When the gas-phase ion-pair formation e⁻ + GeCl3(OSiMe3) → GeCl3⁻ + OSiMe3⁺ (rearranged) + e⁻ is calculated with B2GP-PLYP-D3(BJ)//ωB97X-D3(BJ) (remark: not checked against measurements), the thermodynamic threshold energy at 0 K is 6.65 eV.
We ran PBE0-D3(BJ)/SMD//B3LYP-D4 on the aqueous cleavage of the Si-O bond of SiF3-OSO2OH (a cluster model of SiO2 in sulfuric acid) by HF with H3O⁺ (3 further explicit waters, etchant at 1 mol/L, its parts already together, associative path) (remark: this method missed its lab check) and found that its free energy of activation ΔG_act (25 °C, max. rise from reactants or any prior minimum) is 22.2 kJ mol⁻¹ and its per-bond log10 TST rate (rate in s⁻¹) for 1 M preassociated etchant at T = 25 °C is 8.9.
When the reaction O-H* + HfCl4 → O-HfCl3* + HCl at a full inhibitor layer of (dimethylamino)trimethylsilane (bound by SiMe3(NMe2) + H* → SiC3H9* + C2H7N; 3.0 per nm²) on hydroxylated monoclinic ZrO2(-111), with 4.5 bridging OH per nm² (1.33 nm² cell) is calculated with rev-vdW-DF2//r2SCAN+rVV10 (remark: not checked against measurements; the separated products may be too high), the reaction energy from the separated reactants to the separated products is 2.07 eV.
When the gas-phase dissociation Zn(tBu) → Zn + tBu is calculated with B2GP-PLYP-D3(BJ)//ωB97X-D3(BJ) (remark: not checked against measurements), the bond dissociation energy D_0 is 0.27 eV.
When the V_{In}-V_{O} associate in IGZO (space group P2/m, #10) (with its cations ordered, on the In site with 6 O neighbours at a mean 2.19 Å and the O site with 3 In + 1 Zn neighbours at a mean 2.12 Å, net spin 1 μB at charge 0 and 0 μB at charge -1) is calculated with r2SCAN meta-GGA, the ΔQ (0/-1) is 1.63 amu^½ Å and the maximum displacement of any atom between the q = 0 and q = -1 geometries is 0.10 Å.
We ran r2SCAN+rVV10 on the initially bare amorphous Al₂O₃ surface after substitution of 2 Cl for each of 7.2 O atoms per nm² (1.11 nm² cell) (remark: a rebuilt layer, which a real surface needn't reach; from a provisional projection; one patch of a glass that a learned potential made) and found that its mean Cl-Al ICOHP for added chlorine bonded to 2 Al is -4.57 eV and its mean Cl-Al bond order (ICOBI) for added Cl bonded to 2 Al is 0.53.
We ran LAK on r2SCAN geometries on an O atom (bonded to 4 In at 2.12 to 2.27 Å) in amorphous oxide of In and Ga in the atomic ratio 3:1 (defect-free, quenched sample 3) (remark: such values missed their lab check; a learned potential made the glass) and found that its C_Q(¹⁷O) is -1.65 MHz.
When the reaction hfac* → CHC(CF3)O* + CF3CO* on Ru(0001) (hfac: hexafluoroacetylacetonate) is calculated with RPBE//rev-vdW-DF2, the activation barrier relative to the adsorbed reactant is 0.51 eV.